| formula | symmetry | system | functional | remark | result |
|---|---|---|---|---|---|
| CsGdS2 | P63/mmc | P_S center, 1 out of 16 | DFT (PBEsol) | doubtful: the k-mesh, or the interpolation on it, may be too coarse | average distance from the dopant site to its 3 nearest neighbors 2.817 angstrom |
| NaMgIrH6 | F-43m | Na_Mg (q = 0) center, 36-atom supercell | rSCAN | - | total spin magnetic moment of the cell 1 Bohr magnetons; largest atomic spin magnetic moment 0.111 Bohr magnetons |
| SnGeO4 | Cmmm | B_Ge center, 1 out of 8 | DFT (PBEsol) | - | total spin magnetic moment of the cell 0.926 Bohr magnetons; largest atomic spin magnetic moment 0.245 Bohr magnetons |
| Sc3Pt2Ga3 | - | (10-10) surface slab, about 12 Å thick, orientation given in the ordered crystal's axes, with iridium in place of the outermost platinum | DFT (r2SCAN) | - | density of states within about 0.2 eV of the Fermi energy 0.545 states/eV per atom |
| Pt3NiCuAl3 | R3 | V_Al (q = 0) center, 32-atom supercell | DFT (PBEsol) | - | density of states within about 0.4 eV of the Fermi energy 0.409 states/eV per atom |
| FrRb2Ag3As2 | R-3m | Se_As center, 1 out of 8 | hybrid DFT (HSE06) | - | calculated largest gap near E_F 1.792 eV; calculated gap between the highest occupied and lowest unoccupied levels 0.000 eV |
| GaAl6P4As3 | R3m | H_i (q = 0) center, 42-atom supercell | hybrid DFT (HSE06) | - | calculated gap between the highest occupied and lowest unoccupied levels 0.000 eV |
| HfCrSi | Pnma | (010) surface, 6.8 Å film | r2SCAN+rVV10 | doubtful: it includes the strain energy of another functional's geometry | surface energy γ 2.87 J m⁻² |
| MgCd4Te5 | R3m | - | MACE-MPA-0+D3(BJ) (machine-learned potential) | - | V/N 34.7 Å³/atom |
| Mo3SnS5Se3 | P3m1 | Se_Mo (q = 0) center (next to 6 S), 36-atom supercell, elemental reference states | MACE-MPA-0+D3(BJ) (machine-learned potential) | - | defect formation enthalpy ΔH_f 4.28 eV |
| Mg3Y3AgCuZn | P3 | Sn_Zn center, 1 out of 6 | DFT (LDA) | - | density of states within about 0.4 eV of the Fermi energy 0.807 states/eV per atom |
| Sr2LaRh4Sb3 | C222 | Ni_Rh center (site 1 of 3), 1 out of 12 | hybrid DFT (HSE06) | - | ΔE_sub 0.65 eV |
| FrScSe2 | P63/mmc | - | DFT (r2SCAN) | - | electron band mass 0.58 m_e |
| V12SnGe3 | Pmmm | - | r2SCAN+D3(BJ) | - | density of states within about 0.4 eV of the Fermi energy 1.144 states/eV per atom |
| Sr2RuH6(110) | Fm-3m | t_film = 10.6 Å | hybrid DFT (HSE06) | - | z_max − z_min of the slab's atomic positions 10.16 angstrom; closest atom–atom distance 1.712 angstrom |
| TiTe5 | Cmcm | - | DFT (r2SCAN) | doubtful: it includes the strain energy of another functional's geometry | E_form -0.41 eV/atom |